the reaction SiHI2* → SiI2* + H* on Si-terminated Mo3Si(110) precovered with 11.8 Si per nm², 1.35 nm² cell by r2SCAN+rVV10//rev-vdW-DF2 (remark: the same calculation in rev-vdW-DF2 missed its lab check on clean surfaces' barriers; the surface itself rearranges; an adsorbed state may be short-lived) → transition-state energy relative to the separately adsorbed products 1.10 eV
Si2H6* dissociation to SiH3SiH2* + H* on Cl/Ru(0001) with 5.9 Cl atoms/nm², supercell area of 1.02 nm² by r2SCAN+rVV10//rev-vdW-DF2 (remark: the same calculation in rev-vdW-DF2 missed its lab check on clean surfaces' barriers; an adsorbate has partly split; it may split as it lands) → forward activation barrier from the adsorbed reactant 0.06 eV